Computed values

RbYZnSe3 (space group Cmcm)
functional: r2SCAN
volume: 28.9 Å³/atom